Calculated properties

crystal, symmetry, case, functional, remark, result
ordered In₀.₈Al₀.₂P, "I-4, #82", "point defect Te(P) (next to 4 In), 1 out of 15", r²SCAN+D3(BJ), doubtful: it includes the strain energy of another functional's geometry, substitutional energy 1.32 eV
HgSiCSe, -, "neutral point defect V(Si) in a sheet, supercell of 36 atoms at an in-plane biaxial strain of +1.5%, chemical potentials of the pure elements", PBE, -, ΔEf 0.18 eV
GeBi₂Te₄, -, "point defect Cd(Bi) in a sheet, in-plane biaxial strain ε = +1%, substitution fraction 1/8", PBEsol, "doubtful: the k-mesh, or the interpolation on it, may be too coarse", work function φ 5.38 eV
HfZrTiN₃, "Imm2, #44", "neutral point defect Zr(Hf), 30-atom supercell", PBE, -, average DOS within approximately ±0.4 eV of the Fermi level 0.384 states/eV per atom
KLuS2, R-3m, -, PBE, -, formation energy from the elements -1.84 eV atom⁻¹
HfSiO₄, "Cmmm, #65", "neutral point defect Oᵢ, 24 atoms per supercell, pure elements as reference", MACE-MPA-0 (machine-learned potential), -, ΔEf 3.00 eV
ordered HfS₀.₅Se₁.₅, "Pm, #6", "point defect Sb(Se) (site 1 of 3), 1 out of 12", revTPSS, doubtful: it includes the strain energy of another functional's geometry, substitutional energy 2.75 eV
CuPt-ordered In₀.₅Ga₀.₅As, -, "point defect Si(Ga), 1 out of 7", PBE, doubtful: it includes the strain energy of another functional's geometry, substitutional energy 1.20 eV